Calculations on Sn2Cu3Pd4 (space group C2/m, No. 12) (-1% biaxial strain in the (100) plane) with hybrid DFT (HSE06) yield a density of states within about 0.2 eV of the Fermi level of 0.213 states/eV per atom, an energy relative to the unstrained cell of 2.453 meV/atom and a mean in-plane stress, positive in tension of -2.620 GPa.
With DFT (r2SCAN), we obtain for GaBa2O4 (space group I4/mmm, No. 139) a density of 6.340 g/cm³, a mean distance to the nearest neighbour of 2.210 Å, a lattice constant a of 4.026 Å, a lattice constant c of 13.20 Å and a mean distance from the Ga site to its 6 nearest neighbours of 2.008 Å.
Calculations on InGa2Se3 (space group C2/m) with optPBE-vdW yield a computed smallest direct gap of 0.953 eV.
Calculations on Ni5Li (space group Cmmm, No. 65) with DFT (r2SCAN) yield a density of states within about 0.2 eV of the Fermi level of 0.957 states/eV per atom, a spin polarisation near the Fermi level of -70.29 %, a largest spin moment on one atom of 0.649 μB and an energy relative to the P-62m structure of -11.64 meV/atom.